{"formula": "aqueous cleavage of the Si-O bond of SiF-O at a corner of the cage Si4O6, whose other corners bear H (a cluster model of SiO2) by HF2⁻", "case": "3 additional explicit water molecules, 1 M etchant, associative mechanism", "xc": "r²SCAN-D4/SMD//B3LYP-D4", "remark": "this method missed its lab check", "maximum Gibbs energy rise from the reactants or any minimum to a later transition state at 25 °C [kJ mol⁻¹]": 30.2, "decadic logarithm of the Eyring–Polanyi rate per bond in s⁻¹ at 25 °C with etchant at 1 mol dm⁻³": 7.5}
{"formula": "aqueous conversion of [CdCl(H2O)5]⁺ (octahedral, singlet) to [CdCl(H2O)6]⁺ (pentagonal bipyramidal, singlet)", "case": "balancing H2O in the liquid state", "xc": "ωB97M-V/SMD//B3LYP-D4 with no outer waters", "remark": "not checked against measurements", "standard Gibbs energy difference (products − reactants) at 25 °C [kJ mol⁻¹]": 15.5}
{"formula": "anatase TiO2 with 2 Er for Ti and 1 O vacancy in 16 formula units", "case": "lowest arrangement found, stress-free", "xc": "GGA-PBEsol", "remark": "the same calculation in r2SCAN+rVV10 missed its lab check; the rutile cell can't hold a distortion that may lower it; the anatase cell is probably only metastable; these methods wrongly put other TiO2 phases below rutile", "E − E_rutile [meV per formula unit]": -47.0}
{"formula": "dissociation step *CH3N(CH)CH → *CH3NCH + *CH on the (110) facet of Mo", "xc": "harmonic transition-state theory on optB88-vdW//rev-vdW-DF2", "remark": "the same calculation in rev-vdW-DF2 missed its lab check on barriers", "log10 of the forward rate constant in s⁻¹ at 200 °C": 7.1, "log10 of the forward rate constant in s⁻¹ at 300 °C": 8.3, "log10 of the forward rate constant in s⁻¹ at 400 °C": 9.1, "log10 of the reverse reaction rate per site in s⁻¹ at unit coverages and 300 °C": -6.9}